First-principles data

Calculations on trigonal TiOs3Be8 (P3m1) with r2SCAN yield a worst-axis resistivity scaling figure of merit ρ_0 × λ of 22.2 ×10⁻¹⁶ Ω m².
Calculations on monoclinic Cr5Se8 (C2/m) with r2SCAN yield a worst-axis resistivity scaling figure of merit ρ_0 × λ of 227 ×10⁻¹⁶ Ω m² and a transport spin polarization P_t of 98 %.
Calculations on trigonal YScCTe (P-3m1) with r2SCAN yield a worst-axis resistivity scaling figure of merit ρ_0 × λ of 313 ×10⁻¹⁶ Ω m².
With r2SCAN, we obtain for tetragonal Nb2VZn (P4/mmm) a worst-axis resistivity scaling figure of merit ρ_0 × λ of 11.8 ×10⁻¹⁶ Ω m².
Calculations on tetragonal Dy4Co3Ga16 (P4/mmm) with r2SCAN yield a worst-axis resistivity scaling figure of merit ρ_0 × λ of 101 ×10⁻¹⁶ Ω m².
With r2SCAN, we obtain for tetragonal NiRh4Al5 (P4/mmm) a worst-axis resistivity scaling figure of merit ρ_0 × λ of 21.4 ×10⁻¹⁶ Ω m².
With r2SCAN, we obtain for orthorhombic ZrIrZn2 (Pmmn) a worst-axis resistivity scaling figure of merit ρ_0 × λ of 15.9 ×10⁻¹⁶ Ω m².
With r2SCAN, we obtain for tetragonal YCo9Si2 (I41/amd) a worst-axis resistivity scaling figure of merit ρ_0 × λ of 23.3 ×10⁻¹⁶ Ω m² and a transport spin polarization P_t of 70 %.